Calculations on Ta3Mo2CN4 (P3m1) with DFT (PBEsol) yield a wavenumber of the lowest-lying optical phonon at the Brillouin zone centre (negative if imaginary) of 84.29 cm^-1.

Calculations on Hf2ZnO (Cmcm) with r2SCAN meta-GGA (remark: doubtful) yield an E_form of -1.33 eV per atom.

Calculations on L12 PtNi3 (Pm-3m) (+3.6% shear strain between [110] and [001]) with r2SCAN meta-GGA yield a theoretical energy gap of 0.00 eV.

With r2SCAN meta-GGA, we obtain for Nb3Al4 (Immm) a mean atomic volume of 16.5 Å³/atom.

Calculations on MgCd3Zn2Se6 (Cm) (-0.5% (001) biaxial strain) with DFT (PBEsol) yield a CBM effective mass of 0.09 m0.

Calculations on CsO3Cl (R3m) with DFT (PBEsol) yield a CBM effective mass of 1.45 m0.

Calculations on In2Au4SbBi (Fmmm) with AM05 (remark: doubtful: it relaxed to a cell whose proportions differ from the given one's by over 8%) yield a mean atomic volume of 23.1 Å³/atom.

Calculations on B6NP5 (Pmm2) with PET-MAD-S 1.6 (machine-learned potential) yield a mean atomic volume of 10.7 Å³/atom.

With DFT (PBEsol), we obtain for Ba4In4AsP3 (Pm) a density of states N(E) averaged over approximately E_F ± 0.4 eV of 0.221 states/eV per atom.

Calculations on Ca3Sc2O6 (I4/mmm) with DD-r2SCANH yield a theoretical energy gap of 5.55 eV.

With DFT (PBEsol), we obtain for PuCo2Si2 (Fmmm) (+2.25% uniaxial strain along [100], other dimensions held) a density of states N(E) averaged over approximately E_F ± 0.4 eV of 1.793 states/eV per atom, a largest local magnetic moment (spin contribution) of 4.659 μB, an E_strained − E_unstrained of 6.840 meV/atom and a uniaxial normal stress (compression negative) of 6.528 GPa.

With r2SCAN meta-GGA, we obtain for YScCTe (P63mc) (on the lattice of YScCSe) an elastic stiffness c33 of 255.4 GPa, an elastic stiffness c44 of 112.2 GPa, a VRH Poisson's ratio of 0.268, a longitudinal wave velocity of the polycrystalline aggregate of 6.414 km/s, a transverse elastic wave velocity in the polycrystal of 3.614 km/s and a θ_D from elastic constants of 453.9 K.

Calculations on Zr4Cu3Ni5Sn4 (P-43m) with DFT (PBEsol) yield a density of states N(E) averaged over approximately E_F ± 0.4 eV of 0.353 states/eV per atom.

Calculations on MgHfN2 (P3m1) (-0.5% (11-20) biaxial strain) with HSE06 hybrid DFT yield a mean atomic volume of 12.3 Å³/atom.

With r2SCAN meta-GGA, we obtain for ordered In0.875Al0.125P (Pmm2) a theoretical energy gap of 0.00 eV.

With HSE12s, we obtain for Ta6V2Pd (Immm) a theoretical energy gap of 0.00 eV.